DFT results

compound & case & functional & remark & result \\
\hline
interface between Rh (001) and SnO$_2$ (110) (rutile structure) & - & r2SCAN+rVV10 with HSE06 band edges & - & electron barrier 0.14 eV \\
I4/mcm Mo5Si3(100) on 4H SiC(10-10) & - & r2SCAN+rVV10 & this method failed a lab check: work of separation & work of separation 3.48 J/m² \\
Pmmn Cu$_3$Sn (001) deposited on Pnma BaCO$_3$ (100) & - & r2SCAN+rVV10 & this method failed a lab check: work of separation & work of separation 0.58 J/m² \\
F$\bar{4}$3m CdTe (110) deposited on P2$_1$/c NdPO$_4$ (001) & - & r2SCAN+rVV10 & - & work of separation 0.55 J/m²; shortest distance across 2.35 Å; interface dipole 0.18 eV \\
P6/mmm AlB2(10-11) on Fd-3m ZnGa2O4(110) & - & r2SCAN+rVV10 & this method failed a lab check: work of separation & work of separation 1.85 J/m² \\
interface between Mo (110) and LaInO$_3$ (100) (orthorhombic perovskite structure) & - & r2SCAN+rVV10 & - & spacing 1.28 Å \\
BeAu deposited on Ge (110) & - & r2SCAN with HSE06 band edges & this method failed its lab check & electron barrier 0.66 eV; hole barrier -0.01 eV \\
Si$_{0.75}$Ge$_{0.25}$ on (001) Si with N substitution for either Ge or Si at the interface & 1.69·10¹⁴ at./cm² & r2SCAN & another sort of site lies lower; the alloy is an ordered stand-in; a nearly equal site gives another shift & energy relative to the main interface site (in place of Si, in the interior of Si) 0.13 eV; energy relative to the main interface site (as an interstitial, in the interior of Si) -0.09 eV; energy relative to the main interface site (in place of Si, in the sixth atomic layer of Si) 0.17 eV; energy relative to the main interface site (in place of Si, in the third atomic layer of Si) 0.13 eV; energy relative to the main interface site (in place of Si, in the second atomic layer of Si) 0.06 eV; energy relative to the main interface site (in place of Si, in the first atomic layer of Si) 0.09 eV \\
P42/nmc ZrO2(001), distorted by relaxation, on Fm-3m HfN(100) & - & r2SCAN+rVV10 & an idealized interface; this method failed its lab check & inverse interface capacitance with frozen ions -0.9 m²/F; added equivalent oxide thickness with frozen ions -0.3 Å \\
junction between KTaO$_3$ and BaTiO$_3$, coherently strained to (001)-oriented SrTiO$_3$ & - & a dielectric-dependent hybrid + SOC & this method failed a lab check: barrier for electrons & electron barrier from the first layer into the second -0.109 eV \\
Cmcm InBr (111) deposited on I4$_1$/amd TiO$_2$ (101) & - & r2SCAN+rVV10 & - & work of separation 0.51 J/m²; shortest distance across 2.34 Å; interface dipole -0.53 eV \\
P$\bar{6}$m2 NbN (10$\bar{1}$1)/Pnma GeS (100) & - & r2SCAN+rVV10 with HSE06 band edges & this method failed a lab check: a barrier's change between two metals on one substrate & electron barrier 0.07 eV; hole barrier 1.62 eV \\
Fd$\bar{3}$m ScNi$_2$ (111) deposited on P$\bar{3}$m1 Sc$_2$C (0001) & - & r2SCAN+rVV10 & - & work of separation 3.65 J/m²; shortest distance across 2.47 Å; contact potential 0.50 eV \\
Ru$_2$P deposited on Si (111) & - & r2SCAN & - & interface energy -0.08 J/m² \\
ZnPS3 on WSi2N4 & - & HSE06 with r2SCAN's spin-orbit shift & - & computed lower sheet's gap 2.730 eV; computed upper sheet's gap 3.430 eV \\
interstitial F at the Sc$_3$Si$_5$(11$\bar{2}$0)/Si(001) interface & 1.12·10¹⁴ at./cm² & r2SCAN & another sort of site lies lower; an idealized interface; this method failed its lab check & segregation energy (from the interior of Si) -2.30 eV; segregation energy (from the interior of Sc3Si5) -0.61 eV; partition energy (inside Sc3Si5 less inside Si) -1.69 eV; shift of the electron barrier (doped less clean) 0.10 eV \\
I4/mmm MoSi$_2$ (001) deposited on P$\bar{3}$m1 HfSe$_2$ (0001) & - & r2SCAN+rVV10 & - & shortest distance across 2.56 Å; interface dipole -0.44 eV \\
Fm-3m Ir2P(100) on I4/mcm SrS2(001) & - & r2SCAN+rVV10 with HSE06 band edges & this method failed a lab check: a barrier's change between two metals on one substrate & electron barrier 1.75 eV; hole barrier 0.63 eV \\
P-3m1 Mg3Sb2(10-11) on F-43m CdSe(100) & - & r2SCAN+rVV10 with HSE06 band edges & - & valence offset (film less substrate) 1.56 eV; conduction offset (film less substrate) 0.69 eV \\
Pm$\bar{3}$m Ni$_3$Si (110) deposited on Amm2 KNbO$_3$ (010) & - & r2SCAN+rVV10 & this method failed a lab check: work of separation & work of separation 1.35 J/m² \\
Ga in place of Si at the interface of SiO2 on Si(001), rough model & 1.69×10¹⁴ per cm² & HSE06 & an idealized interface; this method failed its lab check & segregation energy (from the interior of Si) -0.23 eV \\
LaRh$_2$ deposited on GaN (10$\bar{1}$0) & - & r2SCAN with HSE06 band edges & this method failed its lab check & electron barrier 1.32 eV; hole barrier 1.84 eV \\
P6/mmm BaAg$_5$ (0001) deposited on P$\bar{4}$m2 Ga$_2$AsP (100) [zincblende (110)] & - & r2SCAN+rVV10 & this method failed a lab check: work of separation & work of separation 1.25 J/m² \\
monolayer GaS on Sc(0001) & - & r2SCAN+rVV10 & the sheet didn't stay whole & unrelaxed work of separation 5.283 J/m²; spacing 1.829 Å; work function of the contact 3.748 eV; change of vacuum level on adding the sheet 1.275 eV \\